| formula | symmetry | system | method | result | experiment |
|---|---|---|---|---|---|
| Ni2Te | P-3m1 | (0001) surface, sites: 2 | RPA, on RPBE's structures | adsorption energy of CO in the random phase approximation -0.05 eV | - |
| Y₄Ge₃ | I4̄3d | (321) facet | r2SCAN meta-GGA | surface energy per unit area 1.3 J/m^2 | - |
| Cu₂MgGeSe₄ | Pmn2₁ | - | r2SCAN meta-GGA | theoretical density 4.95 g/cm3; ΔE vs. competing phases 20 meV atom⁻¹; E_coh per atom 3.51 eV per atom | - |
| La₂Ni₂S | R3̄m | (0001) facet | r2SCAN meta-GGA | E_vac − E_F 4.3 eV | - |
| Cu(NO3)2 | Pmn21 | - | r2SCAN+U | modulus of rigidity 12 GPa; Young's modulus 28 GPa | - |
| CuO (cupric oxide) | P2₁/c | - | r2SCAN+U+rVV10 | theoretical density 6.47 g/cm3; ΔE vs. competing phases 19 meV atom⁻¹ | CuO (tenorite, C2/c): density = 6.5 g/cm³ (mineral specific gravity) |
| Cu₂ZnSiSe₂S₂ | P4̄c2 | - | r2SCANh | total magnetic moment per atom 0.0 μB/atom | - |
| BeZnGa₂As₂Te₂ | P222₁ | - | r2SCAN meta-GGA | heat of formation -0.4 eV per atom | - |
| HfZr₃Sn₄O₁₂ | P1 | - | r2SCAN meta-GGA | theoretical density 6.52 g/cm3; ΔE vs. competing phases 40 meV atom⁻¹; E_coh per atom 6.30 eV per atom | - |
| Cs₂Ba₄CuZn₄Ge₄Si₂₅ | I4̄ | (101) facet | r2SCAN meta-GGA | surface energy per unit area 0.8 J/m^2 | - |
| GaNb7O12 | R3 | - | r2SCAN meta-GGA | compression modulus 158 GPa | - |
| Bi2HgO4 | P21/c | - | r2SCAN+D4 | theoretical density 9.02 g/cm3; ΔE vs. competing phases 64 meV atom⁻¹ | - |
| PdCu₂Be₆ | I4/mmm | neutral Cu-site vacancy | r2SCAN+rVV10 | change in total cell magnetization due to one vacancy 0.00 μB | - |
| RbNbTeO₆ | Ima2 | - | r2SCAN meta-GGA | modulus of rigidity 79 GPa; Young's modulus 193 GPa | - |
| YAgSe₂ | P4̄2₁m | - | r2SCAN meta-GGA | modulus of rigidity 28 GPa; Young's modulus 73 GPa | - |
| AuIn | Fm3̄m | - | r2SCAN meta-GGA | total magnetic moment per atom 0.0 μB/atom | - |
| MnIn30HfO48 | R-3 | - | r2SCAN meta-GGA | theoretical density 7.06 g/cm3; ΔE vs. competing phases 13 meV atom⁻¹; E_coh per atom 4.64 eV per atom; D(E_F) 0.07 per eV per atom | - |
| Ti₃W | Fm3̄m | - | r2SCAN meta-GGA | total magnetic moment per atom 0.5 μB/atom | - |
| Ca₃MgCdO₅ | P1 | - | r2SCAN meta-GGA | total magnetic moment per atom 0.0 μB/atom | - |
| Mg₄Zn₃O₇ | Cmmm | - | r2SCAN meta-GGA | modulus of rigidity 107 GPa; Young's modulus 267 GPa | - |
| Ru₄Cu | P3̄m1 | - | r2SCAN meta-GGA | volume per atom 13 A^3/atom | - |
| BaSrSn | Pnma | - | HSE06 hybrid DFT | theoretical minimum direct energy gap 0.43 eV; bandgap calculated with spin–orbit coupling (SOC) 0.42 eV | - |
| Ti₄IrB₃C₂ | P3̄m1 | (0001) facet | r2SCAN meta-GGA | E_vac − E_F 4.8 eV | - |
| Sb₂P₂TeO₈(PO₄)₂(P₂O₇) | R3̄ | - | G₀W₀@r2SCAN | quasi-particle gap from single-shot GW 4.26 eV | - |